Al3Ti in I4/mmm, Cl on Al's site near Al on Ti's site, D022 structure
functional: RPBE
remark: not checked against measurements
formation energy relative to that of off-center Cl on Ti's site: -0.02 eV